{"compound": "Sr2SiF8", "space_group": "C2/m", "method": "PBEsol", "wavenumber of the lowest-lying optical phonon at the Brillouin zone centre (negative if imaginary) [1/cm]": 78.79, "direction-averaged optical dielectric constant": 2.137, "directionally averaged long-wavelength refractive index": 1.462}
{"compound": "PSeCl", "space_group": "P3m1", "method": "PET-OMat-S+D3(BJ) (machine-learned potential)", "wavenumber of the lowest-lying optical phonon at the Brillouin zone centre (negative if imaginary) [1/cm]": 100.9}
{"compound": "rhombohedral BaBiO3", "method": "r²SCAN", "wavenumber of the lowest-lying optical phonon at the Brillouin zone centre (negative if imaginary) [1/cm]": -36.37}
{"compound": "TiVW2", "space_group": "Cmmm", "method": "PBEsol", "wavenumber of the lowest-lying optical phonon at the Brillouin zone centre (negative if imaginary) [1/cm]": 81.84, "electron-phonon coupling parameter": 0.659, "electronic MFP λe (T = 300 K) [nm]": 4.441}
{"compound": "Hg3In3As2PSe3", "space_group": "Cm", "system": "+4.5% equibiaxial strain in (010), other strain components zero", "method": "PBEsol", "wavenumber of the lowest-lying optical phonon at the Brillouin zone centre (negative if imaginary) [1/cm]": 29.01}
{"compound": "TiTa2Mo3", "space_group": "P4/mmm", "method": "r²SCAN", "wavenumber of the lowest-lying optical phonon at the Brillouin zone centre (negative if imaginary) [1/cm]": 57.87}
{"compound": "RbNS3", "space_group": "R3m", "method": "PBEsol", "wavenumber of the lowest-lying optical phonon at the Brillouin zone centre (negative if imaginary) [1/cm]": 59.33}
{"compound": "La2Ag2O5", "space_group": "C2/m", "system": "-4.5% equibiaxial strain in (100), other strain components zero", "method": "PBEsol", "wavenumber of the lowest-lying optical phonon at the Brillouin zone centre (negative if imaginary) [1/cm]": 55.25}